DFT results

the reaction AlH3(N(CH3)3)* → AlH3* + N(CH3)3* on Al/Ni-terminated NiAl(110) precovered with 1.8 (Cp) per nm², 1.64 nm² cell / optB88-vdW//rev-vdW-DF2 (remark: the same calculation in rev-vdW-DF2 missed its lab check on clean surfaces' barriers; only an estimate, as no saddle converged; the clean surface's cell may differ in width; the clean surface's value is doubtful) / energy of the transition state less that on the clean surface, both relative to the gas: -0.05 eV
H_i in a-In-Ga-Zn-O (In:Ga:Zn = 2:2:1), 168-atom cell, configuration 7 / HISS + transition-state theory with r²SCAN prefactors (remark: a learned potential made the glass; the activation energy is too high, to judge by measurements) / activation energy of the defect's diffusivity (charge +1, 100 to 400 °C): 1.30 eV / log10 of the diffusivity's Arrhenius prefactor in cm²/s (charge +1, 100 to 400 °C): -1.1
gaseous Hf(SH)3⁺, singlet, cation of: tris(sulfanyl)hafnium / ωB97X-D3(BJ) / Hf-S distance (center to ligand): 2.352 Å / S-Hf-S angle: 113 degrees
the aqueous cleavage of the Si-C bond of Si(CH2SiH3)2F-CH2SiH3 (a cluster model of SiC or SiCO) by acid hydrolysis with H3O⁺, 3 further explicit waters, etchant at 1 mol/L, direct path with no adduct / ωB97M-V/C-PCM//B3LYP-D4 (remark: this method missed its lab check; probably too high, as the hydronium must stay beside the bond) / Gibbs energy of the reactant complex relative to the separated reactants (25 °C): 51.1 kJ/mol / Gibbs energy of the first transition state relative to the separated reactants (2 H transfers, 25 °C): 175.1 kJ/mol / Gibbs energy of the intermediate relative to the separated reactants (with the bond whole, 25 °C): 163.4 kJ/mol / Gibbs energy of the product complex relative to the separated reactants (25 °C): -33.8 kJ/mol
intermediate formed during Sn–O scission of the SnO2 model cluster Sn(OH)3-OSn(OH)3 by aqueous HF, 3 further explicit waters, etchant at 1 mol/L, a path on which the metal first binds the new group; at this point: with the bond whole and a new group other than water on the metal / B3LYP-D4/C-PCM / Sn-O distance (bond to the leaving group): 2.154 Å / Sn-F distance (new bond): 2.017 Å / angle between the new bond and the bond to the leaving group: 170 degrees
a-InGaZnO4 at a low density of 5.53 g/cm³, Zn atom (with a share of the trapped electrons; neighbours O at 1.96, 2.06 and 2.12 Å; nearest metal Ga at 2.55 Å; 1.65 Å from the defect) at an O vacancy (charge 0; the missing O was bonded to 2 In, 1 Ga and 1 Zn; nearest metals Ga at 1.4 Å, Zn at 1.6 Å, In at 2.5 Å, In at 2.9 Å and Ga at 3.1 Å) / r2SCAN (remark: not checked against measurements; a learned potential made the glass; with the core hole its sign may differ) / initial-state Zn 1s binding-energy shift (relative to its element's mean in the defect-free film): 0.62 eV / initial-state Zn 1s binding-energy shift (relative to the same atom without the defect): 0.59 eV
reaction Mo((CH3)3CN)2(N(CH3)2)2* → Mo((CH3)3CN)2(N(CH3)2)* + N(CH3)2* on Mo(110) precovered with 9.1 O per nm², lateral cell area: 1.75 nm² / r²SCAN+rVV10//rev-vdW-DF2 (remark: the same calculation in rev-vdW-DF2 missed its lab check on clean surfaces' barriers; the saddle has no imaginary mode on a rigid slab) / energy of the transition state relative to the gas-phase reactant: -3.20 eV / energy of the transition state less that on the clean surface, both relative to the gas: 1.34 eV
amorphous SiO2 on (010) β-Ga2O3, model's 12 Ga atoms bonded to five O in the β-Ga2O3 in a stack / PBEsol on HSE06 geometries (remark: atoms' shifts narrowly missed their lab check; one small model of the interface) / mean initial-state Ga 2p binding-energy shift (relative to the mean line inside the β-Ga2O3): 0.11 eV / lowest initial-state Ga 2p binding-energy shift (relative to the mean line inside the β-Ga2O3): -0.40 eV / highest initial-state Ga 2p binding-energy shift (relative to the mean line inside the β-Ga2O3): 0.61 eV
Ni2ZnGe [Fm-3m] / LAK (remark: not checked against measurements) / ballistic conductance per area (across the (001) plane): 1.05 ×10¹⁵ S/m² / ballistic conductance per area (across the (110) plane): 1.04 ×10¹⁵ S/m² / ballistic conductance per area (across the (111) plane): 1.05 ×10¹⁵ S/m² / ballistic conductance per area (mean over all planes): 1.04 ×10¹⁵ S/m²
an N vacancy near the interface of Al2O3 on GaN(0001), 1.5 Å into the GaN from interface 1, the Ga face, (0001), of GaN against Al2O3, at a site bonded to 4 Ga / r2SCAN (remark: one site in one model; one charge is only metastable; the defect moves or rebonds away from this site; includes a wider rearrangement of the stack; the same calculation in HSE06 missed its lab check) / transition level above valence band of GaN (+1/0): 3.20 eV / transition level above valence band of GaN (+1/-1): 2.68 eV
Y atom occupying an Ru site in amorphous Ru50Ta50, site-averaged / PBEsol on r²SCAN geometries (remark: the same calculation in r2SCAN missed its lab check; a learned potential made the glass; some hops end in hardly any well; only 2 sites gave a value; sites were chosen for an easy hop of the host's atom) / activation energy of the vacancy hop relative to Ru's own (barrier difference less binding): -1.67 eV
SiICH3* → SiCH3* + I* on the Si-terminated NbSi2(10-12) surface / r²SCAN+rVV10//rev-vdW-DF2 (remark: not checked against measurements) / reaction energy (each species adsorbed separately): -1.05 eV